Simulation summary

With GFN1-xTB (tight binding), we obtain for tetragonal SnSi2 (space group I-4m2, No. 119) (remark: without LO-TO splitting) a highest zone-center phonon frequency of 442 cm-1.